SG4 run on trigonal Ag2Cu3In (P3m1, trigonal) finished: density of states within about 0.4 eV of the Fermi energy = 0.318 states/eV per atom
OFR2 run on TiHf2NbO8 (Cmm2) finished: density of states within about 0.4 eV of the Fermi energy = 0.302 states/eV per atom, electron spin polarization in an energy window around E_F = 64.26 %, largest on-site spin moment = 0.553 μ_B
SCAN+rVV10 run on hexagonal N4NbTaV2 (P-6m2, hexagonal), Ru_Ta defect, substitution level 1/4 finished: density of states within about 0.4 eV of the Fermi energy = 0.341 states/eV per atom
DFT-PBEsol run on tetragonal B2La2N2NiRh (P-4m2, tetragonal), neutral Vac_Ni defect, 32 atoms/cell finished: density of states within about 0.4 eV of the Fermi energy = 0.333 states/eV per atom